We ran r2SCAN+rVV10 on a surface O atom (bonded to Si, and to Si of the adsorbate; level with the adsorbate-free surface's top heavy atom) beside reacted SiHCl3 (split into Cl3Si (on O) and H (on Si)) on dried amorphous SiO2, with strained, exposed Si and 1.4 free OH per nm² (coverage 0.69 per nm²) (remark: one small patch, and a learned potential made the glass; the surface is metastable, as it has a lower form; other products may be lower) and found that its bonded O–Si distance is 1.63 Å and its bond length between surface O and adsorbate Si is 1.60 Å.